Computed values

Within r2SCAN meta-GGA, Ca3Zr4As3 (space group Cmmm) is found to have a volume of 25.0 Å³/atom.

C₃H (space group R-3m, No. 166) was studied in r2SCAN+rVV10, where its shear modulus equals 105 GPa and its Young's modulus equals 249 GPa.

Within r2SCAN meta-GGA, Cs₄CI₃ (space group Cmmm, No. 65) is found to have a calculated band gap of 2.59 eV.

Within r2SCAN+rVV10, Ag₃InI₄ (space group Cm, No. 8) (spin-restricted) is found to have a formation energy of -0.28 eV/atom.

In experiments on AuAl (phase not stated), the formation enthalpy is -18.5 kcal/mol (298 K). AuAl (space group Cmcm, No. 63) was studied in r2SCAN meta-GGA, where its formation energy equals -0.36 eV/atom.

Within r2SCAN meta-GGA, the (110) surface plane of YReN₃ (space group Pnma, No. 62) is found to have a work function of 4.93 eV.

The (001) surface plane of Sc₃Zr₂Co₄Pd₆Al₅ (space group I-4m2, No. 119) was studied in r2SCAN meta-GGA, where its work function equals 4.21 eV.

Within r2SCAN+rVV10, RuTeS (space group R-3) is found to have a volume of 18.5 Å³/atom.